Simulation summary

| Formula | Case | Method | Remark | Transition level above valence band of Al0.25Ga0.75N (0/-1) [eV] |
|---|---|---|---|---|
| Ga on Si's site near the interface of SiO2 on the polar faces of Al0.25Ga0.75N | 5.8 Å into the amorphous SiO2 from interface 2, the N face, (000-1), of Al0.25Ga0.75N against SiO2, at a site bonded to 4 O | r²SCAN | one site in one model; a metastable level in HSE06; the same calculation in HSE06 missed its lab check | 0.31 |